First-principles data

Compound & Space group & Theory & Mean electron mass [electron masses] \\
\hline
strontium dioxide & #139 & GLLB-SC & 1.19 \\
cubic zirconium(IV) oxide & #225 & WC & 0.76 \\